Computed values

InCrSbF6 (#1)
functional: r²SCAN+U+rVV10
5s-projected electron count per In site in the occupied bands: 1.8
DOS-weighted average of E − E_VBM over occupied In 5s states: -1.84 eV
5p-projected electron count per In site in the occupied bands: 0.5
DOS-weighted average of E − E_VBM over occupied In 5p states: -4.86 eV
3d-projected electron count per Cr site in the occupied bands: 4.3
DOS-weighted average of E − E_VBM over occupied Cr 3d states: -1.34 eV

Y3AlO6 (#148)
functional: r²SCAN with spin–orbit coupling
VB spin splitting: 0.00 meV
linear-in-k valence-band spin-splitting parameter: 0.00 eV Å
spin-orbit-induced spin splitting in the conduction band: 0.00 meV
spin-splitting coefficient αCB: 0.00 eV Å

ZrNb2B6 (P6/mmm)
functional: r²SCAN
Drude plasma energy ħΩ_p: 6.93 eV
root-mean-square Fermi velocity: 8.18 ×10⁵ m/s
product of electrical resistivity ρ and carrier mean free path λ: 8.68 ×10⁻¹⁶ Ω m²
minimum unscreened plasma frequency: 6.92 eV
largest principal plasma frequency: 6.94 eV
best-axis ρλ: 8.56 ×10⁻¹⁶ Ω m²

C13H9F4I2NOS (#4)
functional: r²SCAN+rVV10
average QTAIM charge of F: -0.69 e

Ba2Pd2Ga (Immm)
functional: r²SCAN
reflectance at 450 nm: 41 %
reflectance at 550 nm: 50 %
reflectance at 633 nm: 54 %
reflectance at 650 nm: 54 %

Li2U3O7(PO4)2 (I41/amd)
functional: r²SCAN
bulk modulus: 74 GPa

YSc3Zr2N6 (C2/m)
functional: r²SCAN
average QTAIM charge of Y: 1.86 e
average QTAIM charge of Sc: 1.82 e
average QTAIM charge of Zr: 2.13 e
average QTAIM charge of N: -1.93 e

NaFe2I2Br6 (P-1)
functional: r²SCAN+U+rVV10
energy separation to the next valence band of the same spin: 0.34 eV

mercury indium sulfide (#227)
functional: GW (G0W0 from r²SCAN)
theoretical bandgap energy: 1.49 eV
experiment: band gap 2.0 eV (spinel, 300 K, direct, optical)

AlAsS3 (C2/m)
functional: r²SCAN+rVV10
E_hull: 50 meV per atom
E_coh: 3.87 eV per atom
mass density: 3.03 g/cc

K3LuV2O8 (P21/m)
functional: r²SCAN
CBM effective mass: 4.20 m_e

Cd3In2S6 (R3)
functional: r²SCAN+rVV10
hole effective mass mh* in the (001) plane: 3.2 m_e
hole mass parallel to the c-axis: 0.60 m_e

Mg3PdGa (Pmmn)
functional: r²SCAN
small-sphere absorption in water over the 400–700 nm range: 13 μm²/μm³
small-sphere absorption in water over the 700–1350 nm range: 4.3 μm²/μm³

Pd4Pt4In (#139)
functional: r²SCAN
hyperbolic window width: 0.00 eV
average imaginary part of the interband relative permittivity (800–2500 nm): 55

YAgW2O8 (#12)
functional: r²SCAN
shear modulus μ: 41.8 GPa
E-modulus: 112 GPa
Poisson's ratio σ: 0.34
mass density: 7.55 g/cc
bulk modulus −V(∂P/∂V): 113 GPa
elastic anisotropy (universal index): 0.57

Ba8Ca3 (#12)
functional: r²SCAN
nearest-neighbour Ca–Ca distance: 4.08 Å
nearest-neighbour Ba–Ba distance: 4.12 Å
first-neighbor distance r(Ba–Ca): 4.14 Å

BaYCr2O8 (#5)
functional: r²SCAN+U
single-crystal elastic constant C44: 19.1 GPa
single-crystal elastic constant C55: 21.3 GPa
single-crystal elastic constant C66: 32.6 GPa
single-crystal elastic constant C15: 6.0 GPa
single-crystal elastic constant C25: -6.9 GPa
single-crystal elastic constant C35: -4.1 GPa

RhPt2B (#8)
functional: r²SCAN
volume per atom: 13.1 Å³/atom

LaYAuSi3 (Fmmm)
functional: r²SCAN
bulk modulus: 103 GPa

quadruple perovskite CeCu3Fe4O12 (Im-3)
functional: r²SCAN+U
magnetic moment: 0.00 μB/atom

barium iron molybdate (#71)
functional: r²SCAN+U
energy separation to the next valence band of the same spin: 1.41 eV

CoPd2 (#139)
functional: r²SCAN
magnetic moment: 0.91 μB/atom

Ba2Ga3Ge (#69)
functional: r²SCAN
single-crystal elastic constant C11: 109 GPa
single-crystal elastic constant C12: 16.3 GPa
single-crystal elastic constant C13: 19.9 GPa
single-crystal elastic constant C22: 84.9 GPa
single-crystal elastic constant C23: 16.5 GPa
single-crystal elastic constant C33: 111 GPa

Sc2(TeO3)3 (P63/m)
functional: r²SCAN
E_hull: 14 meV per atom
E_coh: 4.97 eV per atom
mass density: 4.33 g/cc
formation enthalpy with spin-orbit coupling: -2.066 eV per atom